Calculated properties

DFT-r2SCAN gives Zr2HfY3P6 (No. 12) a density ρ of 5.543 g/cm³, an average nearest-neighbor distance of 2.690 Å, a unit cell dimension a of 6.659 Å, a lattice parameter b of 11.53 Å, a c-axis lattice parameter of 6.724 Å and a β (conventional cell) of 109.3 degrees. rVV10 predicts that AgBS2 (No. 15) (-3% isotropic strain within the (001) plane) has a mean atomic volume of 19.2 A^3/atom. DFT-HSE06 gives KYSe2 (P-3m1) a formation enthalpy of -1.96 eV atom⁻¹. DFT-r2SCAN predicts that ordered Mg0.4Cd0.6S (No. 166) (-1% isotropic strain within the (10-10) plane) has a unit cell dimension a of 3.801 Å, a c-axis lattice parameter of 46.01 Å, a density ρ of 4.767 g/cm³, an average nearest-neighbor distance of 2.644 Å, a shortest Mg nearest-neighbour distance of 2.610 Å and a maximum distance from Mg to its first-shell neighbors of 2.639 Å. DFT-PBEsol predicts that TiBaF6 (No. 166) (ε_[11-20] = +2.4%, uniaxial) has a lowest zone-center optical phonon frequency (negative if imaginary) of 18.72 cm⁻¹, a mean high-frequency relative permittivity of 2.672 and a static refractive index n(0) averaged over directions of 1.635. r2SCAN0 gives MgCd3Te4 (R3m) a calculated direct gap Eg,dir of 2.770 eV. HSEsol gives PtB (No. 129) a calculated band gap of 0.00 eV. optB88-vdW gives SnC2N2S2 (No. 2) (remark: doubtful: it includes the strain energy of another functional's geometry) a formation enthalpy of 0.00 eV atom⁻¹.